Q: What does transition-state theory with Eckart tunneling on ωB97M-V//ωB97X-D3(BJ) give for the gas-phase reaction MoCl2I2 + HI → MoClI3 + HCl (remark: this method missed its lab check on rates; part of the path wasn't followed, so the barrier may be higher)?
A: The log10 of the per-collision reaction probability at 100 °C in the high-pressure limit is -10.8, the log10 of the per-collision reaction probability at 200 °C in the high-pressure limit is -9.4, the log10 of the per-collision reaction probability at 300 °C in the high-pressure limit is -8.4 and the log10 of the per-collision reaction probability at 400 °C in the high-pressure limit is -7.7.

Task: estimate the harmonic transition-state theory on optB88-vdW//rev-vdW-DF2 result for Me-amd_ads → CH3NC(CH3)NCH2_ads + H_ads on Co(0001) (Me-amd: N,N'-dimethylacetamidinate) (remark: the same calculation in rev-vdW-DF2 missed its lab check on barriers).
Answer: decadic logarithm of the forward rate coefficient in s⁻¹ at 200 °C 6.9, decadic logarithm of the forward rate coefficient in s⁻¹ at 300 °C 8.0, decadic logarithm of the forward rate coefficient in s⁻¹ at 400 °C 8.8 and 300 °C reverse rate constant per site at unit coverages, log10(k/s⁻¹) 6.7

Q: What does r²SCAN-D4//ωB97X-D3(BJ) give for the gas-phase dissociative electron attachment e⁻ + GaMe2(iPr-amd) → GaMe(iPr-amd)⁻ + CH3 (iPr-amd: N,N'-diisopropylacetamidinato) (remark: not checked against measurements)?
A: The 0 K thermochemical limit for the reaction is 2.25 eV.

Task: estimate the binary-encounter-Bethe (BEB) theory on G0W0 levels//ωB97X-D3(BJ) result for gaseous AsMe (name: methylarsenic) (remark: not checked against measurements).
Answer: total ionization cross section at an incident electron energy of 10 eV 0.314 Å², total ionization cross section at an incident electron energy of 12 eV 0.990 Å², total ionization cross section at an incident electron energy of 15 eV 2.05 Å², total ionization cross section at an incident electron energy of 20 eV 3.89 Å², total ionization cross section at an incident electron energy of 30 eV 6.20 Å² and total ionization cross section at an incident electron energy of 50 eV 7.60 Å²